WNi3 in I4/mmm / DFT-r2SCAN / D_calc: 12.90 g/cm³ / energy above the convex hull of competing phases: 28 meV/atom / cohesive energy: 5.52 eV per atom / density of states at the Fermi level: 0.68 per eV per atom
orthorhombic TbNiGa4 in Cmcm, No. 63 / DFT-r2SCAN / D_calc: 8.18 g/cm³ / energy above the convex hull of competing phases: 4 meV/atom / density of states at the Fermi level: 0.30 per eV per atom
Ni6OsZn in Fm-3m / DFT-r2SCAN / D_calc: 11.26 g/cm³ / energy above the convex hull of competing phases: 65 meV/atom / cohesive energy: 4.69 eV per atom / density of states at the Fermi level: 0.90 per eV per atom
trigonal Zr2CdB3 in P-3m1, No. 164 / DFT-r2SCAN / D_calc: 6.85 g/cm³ / energy above the convex hull of competing phases: 13 meV/atom / cohesive energy: 5.99 eV per atom / density of states at the Fermi level: 0.17 per eV per atom
monoclinic CaAl4SiN6 in P21, No. 4 / DFT-r2SCAN / D_calc: 3.24 g/cm³ / energy above the convex hull of competing phases: 88 meV/atom / cohesive energy: 5.64 eV per atom
tetragonal SrZnSbF in P4/nmm, No. 129 / DFT-r2SCAN / D_calc: 5.58 g/cm³ / cohesive energy: 3.64 eV per atom
triclinic Ag7CdMnIn7Te12Se4 in P1, No. 1 / r²SCAN+rVV10 / D_calc: 5.83 g/cm³ / energy above the convex hull of competing phases: 34 meV/atom / cohesive energy: 3.08 eV per atom
rhombohedral ordered Sc3Zr1.5Ti3.5N8 in R-3m, No. 166, no spin / DFT-r2SCAN / D_calc: 5.39 g/cm³ / density of states at the Fermi level: 0.345 per eV per atom
rhombohedral MgAl2N2 in R-3m, No. 166 / DFT-r2SCAN / D_calc: 3.14 g/cm³ / energy above the convex hull of competing phases: 208 meV/atom / cohesive energy: 4.79 eV per atom
trigonal CoGa5(BO3)6 in P-3, No. 147 / DFT-r2SCAN / D_calc: 4.98 g/cm³ / energy above the convex hull of competing phases: 11 meV/atom / cohesive energy: 5.84 eV per atom
tetragonal Cr2IrNb3O12 in I41md, No. 109 / r²SCAN+U / D_calc: 6.40 g/cm³ / energy above the convex hull of competing phases: 36 meV/atom
orthorhombic ReIr2 in Cmcm, No. 63 / DFT-r2SCAN / D_calc: 22.16 g/cm³ / energy above the convex hull of competing phases: -23 meV/atom / cohesive energy: 7.51 eV per atom / density of states at the Fermi level: 0.51 per eV per atom
hexagonal KWO3F in P-6, No. 174 / DFT-r2SCAN / D_calc: 5.01 g/cm³ / cohesive energy: 5.61 eV per atom
rhombohedral TaVC2 in R-3m, No. 166 / DFT-r2SCAN / D_calc: 10.49 g/cm³ / energy above the convex hull of competing phases: 62 meV/atom / density of states at the Fermi level: 0.35 per eV per atom
cubic KLiTlGaF6 in F-43m, No. 216 / DFT-r2SCAN / D_calc: 5.47 g/cm³ / energy above the convex hull of competing phases: 10 meV/atom / cohesive energy: 4.12 eV per atom
monoclinic Mg3Ga4Al2Te12 in C2, No. 5 / DFT-r2SCAN / D_calc: 4.68 g/cm³ / energy above the convex hull of competing phases: 0 meV/atom / cohesive energy: 3.06 eV per atom
tetragonal BaZnAsF in P4/nmm, No. 129 / r²SCAN+rVV10 / D_calc: 5.85 g/cm³ / energy above the convex hull of competing phases: -29 meV/atom / cohesive energy: 4.09 eV per atom
triclinic Bi3VO7 in P-1, No. 2 / DFT-r2SCAN / D_calc: 7.63 g/cm³ / energy above the convex hull of competing phases: -18 meV/atom / cohesive energy: 4.62 eV per atom
Nb3MoPdHg3C2 in P-3m1 / DFT-r2SCAN / D_calc: 11.44 g/cm³ / energy above the convex hull of competing phases: 136 meV/atom / cohesive energy: 4.82 eV per atom / density of states at the Fermi level: 0.47 per eV per atom
tetragonal RuNbO4 in P-421m, No. 113 / DFT-r2SCAN / D_calc: 6.43 g/cm³ / cohesive energy: 6.12 eV per atom
monoclinic La3ScNi4 in Pm, No. 6 / DFT-r2SCAN / D_calc: 6.94 g/cm³ / cohesive energy: 4.59 eV per atom / density of states at the Fermi level: 0.688 per eV per atom
cubic MgPt2 in Fd-3m, No. 227 / DFT-r2SCAN / D_calc: 13.33 g/cm³ / energy above the convex hull of competing phases: 142 meV/atom / cohesive energy: 4.94 eV per atom / density of states at the Fermi level: 0.65 per eV per atom
La2Ni3 in Cmce / DFT-r2SCAN / D_calc: 7.95 g/cm³ / energy above the convex hull of competing phases: 3 meV/atom / cohesive energy: 4.63 eV per atom / density of states at the Fermi level: 0.84 per eV per atom
tetragonal HfMnHg2 in P4/nmm, No. 129 / DFT-r2SCAN / D_calc: 13.14 g/cm³ / energy above the convex hull of competing phases: 83 meV/atom / cohesive energy: 2.65 eV per atom / density of states at the Fermi level: 0.42 per eV per atom